Calculated properties

Task: estimate the MS2 result for copper (Fm-3m).
Answer: compression modulus 195 GPa
Experiment gives it a bulk modulus of 140 GPa (fcc).